First-principles data

PBE+D3(BJ) gives a neutral Se vacancy (site 4 of 4) in TaW3Se8 in Pmm2 (24-atom cell) an average displacement of first-nearest-neighbor atoms away from the defect site of -0.070 Å and a largest atomic shift in the host crystal of 0.094 Å.
PBE+D3(BJ) predicts that a neutral S-site vacancy (site 3 of 3) in monoclinic ordered WSe₁.₂₅S₀.₇₅ in #8 (24-atom supercell) has an average displacement of first-nearest-neighbor atoms away from the defect site of -0.051 Å and a largest atomic shift in the host crystal of 0.095 Å.
PBE gives a neutral C-site vacancy (site 3 of 3) in orthorhombic SiC (silicon carbide) in #44 (30-atom supercell) an average displacement of first-nearest-neighbor atoms away from the defect site of 0.084 Å and a largest atomic shift in the host crystal of 0.427 Å.
PBE+D3(BJ) predicts that a neutral S-site vacancy (site 2 of 3) in trigonal TiSnS₃Se in #156 (24-atom supercell) has an average displacement of first-nearest-neighbor atoms away from the defect site of 0.261 Å and a largest atomic shift in the host crystal of 0.264 Å.
PBE gives a neutral Se-site vacancy in rhombohedral B₂CSe in #160 (28-atom supercell) an average displacement of first-nearest-neighbor atoms away from the defect site of -0.243 Å and a largest atomic shift in the host crystal of 0.325 Å.
PBEsol gives a neutral Mn vacancy in Mn2Co4GaSi in R-3m (32-atom cell) an average displacement of first-nearest-neighbor atoms away from the defect site of -0.010 Å and a largest atomic shift in the host crystal of 0.045 Å.
PBE gives a neutral Cu-site vacancy in tetragonal NiCu₂Zn in #123 (32-atom supercell) an average displacement of first-nearest-neighbor atoms away from the defect site of -0.028 Å and a largest atomic shift in the host crystal of 0.073 Å.
PBE predicts that a neutral Sn-site vacancy (site 1 of 2) in orthorhombic Cu₅NiSn₂ in #25 (32-atom supercell) has an average displacement of first-nearest-neighbor atoms away from the defect site of -0.079 Å and a largest atomic shift in the host crystal of 0.170 Å.
PBEsol predicts that a neutral Al vacancy in Al2NP in R-3m (28-atom cell) has an average displacement of first-nearest-neighbor atoms away from the defect site of -0.066 Å and a largest atomic shift in the host crystal of 0.784 Å.
r2SCAN gives a neutral O vacancy (next to 2 Ta) in Ba2LaCu2TaO8 in P4/mmm (28-atom cell) an average displacement of first-nearest-neighbor atoms away from the defect site of 0.099 Å and a largest atomic shift in the host crystal of 0.502 Å.
PBE gives a neutral N-site vacancy (site 12 of 12) in triclinic YIn₂Ga₉N₁₂ in #1 (24-atom supercell) an average displacement of first-nearest-neighbor atoms away from the defect site of -0.053 Å and a largest atomic shift in the host crystal of 0.217 Å.
PBE gives a neutral O-site vacancy (site 1 of 2) in rhombohedral Mg₂GeSiO₆ in #146 (40-atom supercell) an average displacement of first-nearest-neighbor atoms away from the defect site of -0.004 Å and a largest atomic shift in the host crystal of 0.243 Å.
PBEsol predicts that a neutral Pt-site vacancy (12-fold site) in tetragonal Pt₅InP in #123 (28-atom supercell) has an average displacement of first-nearest-neighbor atoms away from the defect site of -0.037 Å and a largest atomic shift in the host crystal of 0.118 Å.
PBE+D3(BJ) gives a neutral Se-site vacancy (site 2 of 3) in trigonal In₂Ga₂Se₃Te in #156 (32-atom supercell, -3% in-plane biaxial strain, (0001)-oriented in the ordered crystal's frame) an average displacement of first-nearest-neighbor atoms away from the defect site of -0.305 Å and a largest atomic shift in the host crystal of 0.314 Å.
PBE predicts that a neutral Hf-site vacancy (3-fold site) in trigonal HfWN₂ in #143 (36-atom supercell) has an average displacement of first-nearest-neighbor atoms away from the defect site of 0.054 Å and a largest atomic shift in the host crystal of 0.068 Å.
PBE+D3(BJ) predicts that a neutral Al antisite on the Te site (4-fold site) in orthorhombic NaAlTe₂ in #38 (36-atom supercell) has an average displacement of first-nearest-neighbor atoms away from the defect site of -0.031 Å and a largest atomic shift in the host crystal of 0.116 Å.
PBE gives a neutral Nb vacancy in WC-type NbN in P-6m2 (under -0.8% of biaxial strain in the (0001) plane, 36-atom cell) an average displacement of first-nearest-neighbor atoms away from the defect site of 0.108 Å and a largest atomic shift in the host crystal of 0.157 Å.
PBE gives a neutral Zn-site vacancy in rhombohedral ordered Mg₀.₆Zn₀.₄O in #166 (40-atom supercell) an average displacement of first-nearest-neighbor atoms away from the defect site of 0.090 Å and a largest atomic shift in the host crystal of 0.102 Å.
PBEsol gives a neutral Sc antisite on the Ta site in hexagonal ScTaInC in #186 (biaxial ε∥ = +0.8% on (0001), 32 atoms/cell) an average displacement of first-nearest-neighbor atoms away from the defect site of 0.055 Å and a largest atomic shift in the host crystal of 0.067 Å.
PBEsol predicts that a neutral In antisite on the Sb site in trigonal Ni₂CuInSb in #156 (30-atom supercell) has an average displacement of first-nearest-neighbor atoms away from the defect site of 0.019 Å and a largest atomic shift in the host crystal of 0.081 Å.
LDA gives a neutral Si antisite on the Ge site in hexagonal ordered Ge₁.₅Si₁.₅N₄ in #174 (28-atom supercell) an average displacement of first-nearest-neighbor atoms away from the defect site of -0.077 Å and a largest atomic shift in the host crystal of 0.084 Å.
LDA gives a neutral O-site vacancy (site 3 of 3) in orthorhombic SiO₂ (silica) in #20 (36-atom supercell) an average displacement of first-nearest-neighbor atoms away from the defect site of -0.305 Å and a largest atomic shift in the host crystal of 0.654 Å.
PBE predicts that a neutral O-site vacancy (next to 2 Zr) in tetragonal Ba₂ZrHfO₆ in #123 (30-atom supercell) has an average displacement of first-nearest-neighbor atoms away from the defect site of 0.024 Å and a largest atomic shift in the host crystal of 0.052 Å.
LDA gives a neutral Sc-site vacancy in rhombohedral Y₂ScAlN₄ in #166 (32-atom supercell) an average displacement of first-nearest-neighbor atoms away from the defect site of 0.146 Å and a largest atomic shift in the host crystal of 0.146 Å.
PBE predicts that a neutral Ge antisite on the Si site (site 3 of 3) in trigonal Ge₄Si₃C in #156 (32-atom supercell) has an average displacement of first-nearest-neighbor atoms away from the defect site of 0.035 Å and a largest atomic shift in the host crystal of 0.038 Å.
PBEsol predicts that a neutral S vacancy (site 1 of 2) in Cu2In2S3Se in C2 (32-atom cell) has an average displacement of first-nearest-neighbor atoms away from the defect site of 0.090 Å and a largest atomic shift in the host crystal of 0.636 Å.
r2SCAN gives a neutral Rh vacancy in Ru2RhNiAl4 in Pmm2 (32-atom cell) an average displacement of first-nearest-neighbor atoms away from the defect site of -0.023 Å and a largest atomic shift in the host crystal of 0.071 Å.
PBEsol gives a neutral S vacancy (next to 1 Mg and 3 Sc) in Sc4MgZnS8 in F-43m (28-atom cell) an average displacement of first-nearest-neighbor atoms away from the defect site of -0.120 Å and a largest atomic shift in the host crystal of 0.600 Å.
PBEsol predicts that a neutral Sb vacancy (site 2 of 2) in Ge2BiSbTe5 in P1 (36-atom cell) has an average displacement of first-nearest-neighbor atoms away from the defect site of 0.011 Å and a largest atomic shift in the host crystal of 0.579 Å.
PBE gives a neutral Al antisite on the P site in cubic ordered Al₀.₇₅Ga₀.₂₅P in #215 (32-atom supercell) an average displacement of first-nearest-neighbor atoms away from the defect site of 0.155 Å and a largest atomic shift in the host crystal of 0.182 Å.
PBE predicts that a neutral Sc-site vacancy in tetragonal ordered Sc₀.₅Al₀.₅N in #115 (32-atom supercell) has an average displacement of first-nearest-neighbor atoms away from the defect site of 0.178 Å and a largest atomic shift in the host crystal of 0.235 Å.
PBE predicts that a neutral In vacancy in GaInSb2 in P3m1 (36-atom cell) has an average displacement of first-nearest-neighbor atoms away from the defect site of -0.442 Å and a largest atomic shift in the host crystal of 0.484 Å.